Calculated properties

formula	system	method	remark	¹⁷O quadrupolar coupling constant C_Q [MHz]
melt-quenched amorphous InGaZnO4 (quench rate 270 K/ps)	O atom (bonded to 2 Ga and 2 Zn at 1.85 to 2.08 Å), defect-free, quenched sample 8	LAK on r²SCAN geometries	such values missed their lab check; a learned potential made the glass	-2.80